First-principles data

When CaPb2Te3 [P-3m1] is calculated with PET-MAD-S 1.6 (machine-learned potential), the elastic modulus C44 is 34.37 GPa, the ν (Hill average) is 0.268, the polycrystalline P-wave velocity is 3.201 km/s, the shear sound speed (polycrystalline) is 1.802 km/s and the θD from the mean sound velocity is 183.8 K.

We ran PET-OMAD-S (machine-learned potential) on YTi2S4I [P4/mmm] and found that its elastic modulus C44 is 12.71 GPa, its ν (Hill average) is 0.301, its polycrystalline P-wave velocity is 5.125 km/s, its shear sound speed (polycrystalline) is 2.732 km/s and its θD from the mean sound velocity is 312.3 K.

When Hf2AlN [R-3m] is calculated with SevenNet-0 (machine-learned potential), the elastic modulus C44 is 48.13 GPa, the ν (Hill average) is 0.351, the polycrystalline P-wave velocity is 4.628 km/s, the shear sound speed (polycrystalline) is 2.219 km/s and the θD from the mean sound velocity is 295.3 K.

When Pt2SnBi [P-6m2] is calculated with SevenNet-l3i5 (machine-learned potential), the elastic modulus C44 is 28.13 GPa, the ν (Hill average) is 0.394, the polycrystalline P-wave velocity is 3.359 km/s, the shear sound speed (polycrystalline) is 1.403 km/s and the θD from the mean sound velocity is 167.4 K.

When Y2VAsO8 [I-4m2] is calculated with HSE06 hybrid DFT, the elastic modulus C44 is 57.86 GPa, the ν (Hill average) is 0.319, the polycrystalline P-wave velocity is 6.855 km/s, the shear sound speed (polycrystalline) is 3.537 km/s and the θD from the mean sound velocity is 499.1 K.

We ran SevenNet-0 (machine-learned potential) on Ca3Ni8In [R3m] and found that its elastic modulus C44 is 33.49 GPa and its ν (Hill average) is 0.350.

When magnesium sulphide [P42/mnm] is calculated with r2SCAN meta-GGA, the elastic modulus C44 is 18.16 GPa and the ν (Hill average) is 0.377.

When MgBeSn2P4 [I-4] is calculated with HSE06 hybrid DFT, the elastic modulus C44 is 52.17 GPa, the ν (Hill average) is 0.263, the polycrystalline P-wave velocity is 5.823 km/s, the shear sound speed (polycrystalline) is 3.300 km/s and the θD from the mean sound velocity is 389.3 K.

We ran PET-OMAD-S (machine-learned potential) on VMo3N4 [P-6m2] and found that its elastic modulus C44 is 140.5 GPa, its frequency of the highest optical mode at Γ in the computed cell is 577.3 cm^-1, its ΔH_mix relative to MoN (P-6m2) and VN (P-6m2) is -19.55 meV/atom, its ν (Hill average) is 0.295, its polycrystalline P-wave velocity is 7.867 km/s and its shear sound speed (polycrystalline) is 4.241 km/s.

We ran PET-MAD-S 1.6 (machine-learned potential) on TiV2Sn [P42/mmc] (remark: doubtful: the cell is unstable against strain in DFT) and found that its elastic modulus C44 is 26.45 GPa and its ν (Hill average) is 0.374.

We ran PET-OMat-S (machine-learned potential) on VWFe2 [P4/mmm] and found that its elastic modulus C44 is 116.9 GPa, its ν (Hill average) is 0.309, its polycrystalline P-wave velocity is 5.794 km/s, its shear sound speed (polycrystalline) is 3.044 km/s and its θD from the mean sound velocity is 437.6 K.

We ran MACE-MPA-0 (machine-learned potential) on SrMgIrO6 [P312] and found that its elastic modulus C44 is 29.28 GPa, its ν (Hill average) is 0.337, its polycrystalline P-wave velocity is 4.737 km/s, its shear sound speed (polycrystalline) is 2.352 km/s and its θD from the mean sound velocity is 322.2 K.

We ran MACE-MPA-0 (machine-learned potential) on IrCuO4 [I41md] and found that its elastic modulus C44 is 33.61 GPa, its ν (Hill average) is 0.412, its polycrystalline P-wave velocity is 5.129 km/s, its shear sound speed (polycrystalline) is 1.980 km/s and its θD from the mean sound velocity is 303.8 K.

When Y2HfGa2 [P4/mbm] is calculated with PET-OMAD-S (machine-learned potential), the elastic modulus C44 is 53.11 GPa, the ν (Hill average) is 0.271, the polycrystalline P-wave velocity is 4.107 km/s, the shear sound speed (polycrystalline) is 2.301 km/s and the θD from the mean sound velocity is 269.8 K.

We ran DFT (PBEsol) on Cs2NaLiSe2 [P-4m2] and found that its elastic modulus C44 is 8.41 GPa, its ν (Hill average) is 0.285, its polycrystalline P-wave velocity is 2.899 km/s, its shear sound speed (polycrystalline) is 1.591 km/s and its θD from the mean sound velocity is 168.8 K.

We ran r2SCAN meta-GGA on CsK2Br3 [I4/mmm] and found that its elastic modulus C44 is 3.90 GPa, its ν (Hill average) is 0.289, its polycrystalline P-wave velocity is 2.744 km/s, its shear sound speed (polycrystalline) is 1.494 km/s and its θD from the mean sound velocity is 143.8 K.

When RhAuCuZn [F-43m] is calculated with DFT (PBEsol), the elastic modulus C44 is 104.3 GPa and the ν (Hill average) is 0.364.

When delafossite CuInO2 [R-3m] is calculated with MACE-MPA-0 (machine-learned potential), the elastic modulus C44 is 16.44 GPa, the ν (Hill average) is 0.366, the polycrystalline P-wave velocity is 5.000 km/s, the shear sound speed (polycrystalline) is 2.300 km/s and the θD from the mean sound velocity is 317.1 K.

We ran SevenNet-0 (machine-learned potential) on SrIrCoSi2 [I-4m2] and found that its elastic modulus C44 is 39.08 GPa, its ν (Hill average) is 0.317, its polycrystalline P-wave velocity is 4.260 km/s, its shear sound speed (polycrystalline) is 2.203 km/s and its θD from the mean sound velocity is 282.2 K.

We ran DFT (PBEsol) on TiTa2NbC4 [P4/mmm] and found that its elastic modulus C44 is 184.6 GPa, its ν (Hill average) is 0.217, its polycrystalline P-wave velocity is 7.618 km/s, its shear sound speed (polycrystalline) is 4.577 km/s and its θD from the mean sound velocity is 683.4 K.

When MnAlGe [I4mm] is calculated with DFT (PBEsol), the elastic modulus C44 is 158.1 GPa, the ν (Hill average) is 0.202, the polycrystalline P-wave velocity is 6.988 km/s, the shear sound speed (polycrystalline) is 4.269 km/s and the θD from the mean sound velocity is 600.9 K.

When CuHg2BS4 [I-4] is calculated with PET-OMAD-S (machine-learned potential), the elastic modulus C44 is 36.33 GPa, the ν (Hill average) is 0.354, the polycrystalline P-wave velocity is 4.148 km/s, the shear sound speed (polycrystalline) is 1.970 km/s and the θD from the mean sound velocity is 248.6 K.

When HfTa2Mn3 [P4/mmm] is calculated with MACE-MPA-0 (machine-learned potential), the elastic modulus C44 is 92.52 GPa, the ν (Hill average) is 0.291, the polycrystalline P-wave velocity is 5.264 km/s, the shear sound speed (polycrystalline) is 2.859 km/s and the θD from the mean sound velocity is 387.4 K.

When shandite-type Pd3Tl2S2 is calculated with PET-OMAD-S (machine-learned potential), the elastic modulus C44 is 23.86 GPa, the ν (Hill average) is 0.348, the polycrystalline P-wave velocity is 3.099 km/s, the shear sound speed (polycrystalline) is 1.496 km/s and the θD from the mean sound velocity is 186.4 K.

We ran EAM (force field) on Ti4Fe [I4/m] and found that its elastic modulus C44 is 80.74 GPa, its ν (Hill average) is 0.397, its polycrystalline P-wave velocity is 5.482 km/s, its shear sound speed (polycrystalline) is 2.270 km/s and its θD from the mean sound velocity is 302.4 K.

We ran PET-MAD-S 1.6 (machine-learned potential) on Ti3Cu3S8 [R-3m] and found that its elastic modulus C44 is 17.80 GPa, its ν (Hill average) is 0.365, its polycrystalline P-wave velocity is 5.667 km/s, its shear sound speed (polycrystalline) is 2.616 km/s and its θD from the mean sound velocity is 336.5 K.

We ran PET-OMAD-S (machine-learned potential) on ScHfAu4 [P4/mmm] and found that its elastic modulus C44 is 65.60 GPa and its ν (Hill average) is 0.348.

When Ag8Cu [P-31m] is calculated with SevenNet-l3i5 (machine-learned potential), the elastic modulus C44 is 20.68 GPa, the ν (Hill average) is 0.393, the polycrystalline P-wave velocity is 3.623 km/s, the shear sound speed (polycrystalline) is 1.522 km/s and the θD from the mean sound velocity is 197.7 K.

When K2AuBr4 [P4/mmm] is calculated with PET-OMAD-S (machine-learned potential), the elastic modulus C44 is 6.72 GPa, the ν (Hill average) is 0.239, the polycrystalline P-wave velocity is 2.326 km/s, the shear sound speed (polycrystalline) is 1.363 km/s and the θD from the mean sound velocity is 140.4 K.

When Cd8Te3Se4S [P3m1] is calculated with Stillinger-Weber (force field), the elastic modulus C44 is 24.91 GPa, the frequency of the highest optical mode at Γ in the computed cell is 339.0 cm^-1, the ΔH_mix relative to Cd2SeS (P3m1) and Cd2TeSe (P3m1) is 2.849 meV/atom, the ν (Hill average) is 0.273, the polycrystalline P-wave velocity is 3.834 km/s and the shear sound speed (polycrystalline) is 2.144 km/s.

When Ti2Ni2Al [P4/mbm] is calculated with EAM (force field), the elastic modulus C44 is 59.55 GPa, the ν (Hill average) is 0.391, the polycrystalline P-wave velocity is 4.801 km/s, the shear sound speed (polycrystalline) is 2.029 km/s and the θD from the mean sound velocity is 274.0 K.

We ran EAM (force field) on PtAu4Ag4 [I4/mmm] and found that its elastic modulus C44 is 51.61 GPa, its ν (Hill average) is 0.390, its polycrystalline P-wave velocity is 3.530 km/s, its shear sound speed (polycrystalline) is 1.502 km/s and its θD from the mean sound velocity is 198.7 K.